Computed values

Calculations on MgZn3Se4 in P3m1 (+4.5% biaxial strain in the (0001) plane) with DFT (LDA) yield a V/N of 23.9 A^3/atom.
Calculations on a 2D form of MoWSe4 with PBE+SOC yield an IP of 5.03 eV.
Calculations on NaH in #225 (under uniaxial strain of +2.4% in the [001] direction) with DFT-PBEsol yield a strain energy E_s of 0.894 meV/atom and an applied uniaxial stress (σ > 0 for tension) of 0.928 GPa.
Calculations on FeMnO3 in #161 with PBE+U yield a magnetic moment of 1.75 Bohr magnetons per atom.
Experiment gives GaN (F-43m) a band gap of 3.3 eV (zincblende, 0 K, direct). Calculations on zinc-blende GaN in F-43m with HSE06@PBE yield a calculated band gap E_g of 3.02 eV.
Calculations on Al4In2N5Sb in #156 with DFT-PBE yield a calculated band gap E_g of 0.00 eV.
With DFT-PBEsol, we obtain for Cu3CTe in #38 (keeping the Cu3CSe lattice) a density of states N(E) averaged over approximately E_F ± 0.2 eV of 0.507 states/eV per atom.
Calculations on Fe3BP in #63 with DFT-PBE yield a V/N of 10.1 A^3/atom.
With DFT-r2SCAN, we obtain for NbMnAgO4 in #91 a maximum local spin moment of 4.480 μB.
Calculations on Mo3W2Nb in #35 ((010) in-plane biaxial strain of +1.5%) with DFT-r2SCAN yield a density of states N(E) averaged over approximately E_F ± 0.2 eV of 0.474 states/eV per atom, a strain energy E_s of 9.611 meV/atom and an average in-plane normal stress (+ tensile, − compressive) of 6.316 GPa.
Calculations on NiAgSi4 in P4/mmm (-1% biaxial strain in the (001) plane) with DFT-PBE yield a density of states N(E) averaged over approximately E_F ± 0.2 eV of 0.373 states/eV per atom.
Calculations on 2H-SnS2 in P-3m1 (-0.5% biaxial strain in the (0001) plane) with DFT (LDA) yield a lowest optical phonon frequency at Γ (imaginary shown as negative) of 206.9 cm-1.
Calculations on ZrSe2 in #137 with MACE-MPA-0 (machine-learned potential) yield a ΔE_f of -1.06 eV/atom.
With DFT-PBE, we obtain for Ru4PtCu4Al3 in Cm (-1% biaxial strain in the (001) plane) a unit cell dimension a of 8.107 angstrom, a b-axis length of 4.726 angstrom, a lattice parameter c of 8.577 angstrom, a density ρ of 9.639 g/cc, a mean nearest-neighbour distance of 2.420 angstrom and a smallest first-neighbour distance of platinum of 2.395 angstrom.
Calculations on GaAl3O6 in #8 with DFT-r2SCAN yield a V/N of 9.7 A^3/atom.
Experimentally, BaZrO3 (Pm-3m) has a smallest direct gap of 5.3 eV (cubic perovskite, Gamma-Gamma). Calculations on cubic BaZrO3 in Pm-3m with RPBE yield a calculated minimum direct band gap of 3.439 eV.